formula; symmetry; theory; result
Au3RhLa4; Pmm2, orthorhombic; r²SCAN; "elastic constant (C44) 28.3 GPa; elastic constant (C55) 9.1 GPa; elastic constant (C66) 21.1 GPa"
C12H16N6O10; P-1, triclinic; r2SCAN+rVV10; "elastic constant (C11) 78.0 GPa; elastic constant (C12) 53.6 GPa; elastic constant (C13) 12.9 GPa; elastic constant (C22) 57.5 GPa; elastic constant (C23) 17.0 GPa; elastic constant (C33) 58.2 GPa"
CdTbCsSe3; Cmcm, orthorhombic; r2SCAN+rVV10; "elastic constant (C11) 64.8 GPa; elastic constant (C12) 15.6 GPa; elastic constant (C13) 14.1 GPa; elastic constant (C22) 35.1 GPa; elastic constant (C23) 10.5 GPa; elastic constant (C33) 81.1 GPa"
C10H15NO2S; P2_1, monoclinic; r2SCAN+rVV10; "elastic constant (C44) 8.9 GPa; elastic constant (C55) 2.8 GPa; elastic constant (C66) 4.5 GPa; elastic constant (C15) 0.4 GPa; elastic constant (C25) -1.0 GPa; elastic constant (C35) -2.3 GPa"
Sc4Mn3Al16; P4/mmm; r²SCAN; "elastic constant (C11) 148 GPa; elastic constant (C12) 54.5 GPa; elastic constant (C13) 59.5 GPa; elastic constant (C33) 158 GPa; elastic constant (C44) 51.1 GPa; elastic constant (C66) 78.1 GPa"
C9H10NO9Sm; P-1, triclinic; r2SCAN+rVV10; "elastic constant (C11) 23.7 GPa; elastic constant (C12) 14.9 GPa; elastic constant (C13) 11.2 GPa; elastic constant (C22) 30.0 GPa; elastic constant (C23) 11.7 GPa; elastic constant (C33) 68.6 GPa"
Au2CaP4; Fddd, orthorhombic; r²SCAN; "elastic constant (C11) 91.7 GPa; elastic constant (C12) 72.7 GPa; elastic constant (C13) 42.0 GPa; elastic constant (C22) 87.3 GPa; elastic constant (C23) 25.1 GPa; elastic constant (C33) 68.8 GPa"
SrMoF5; C2/c; r2SCAN+U; "elastic constant (C11) 155 GPa; elastic constant (C12) 16.5 GPa; elastic constant (C13) 51.1 GPa; elastic constant (C22) 118 GPa; elastic constant (C23) 49.9 GPa; elastic constant (C33) 100 GPa"
C7H13FeNO9; P-1, triclinic; r2SCAN+U+rVV10; "elastic constant (C24) 7.3 GPa; elastic constant (C25) 9.4 GPa; elastic constant (C26) 4.8 GPa; elastic constant (C34) 6.7 GPa; elastic constant (C35) 14.2 GPa; elastic constant (C36) 4.4 GPa"
MnZn3O4; Pmn2_1, orthorhombic; r2SCAN+U; "elastic constant (C44) 33.7 GPa; elastic constant (C55) 33.8 GPa; elastic constant (C66) 34.7 GPa"
MnInAlS4; I-4; r²SCAN; elastic constant (C16) 3.1 GPa
AuSbS2; C2/c, monoclinic; r2SCAN+rVV10; elastic constant (C46) -9.2 GPa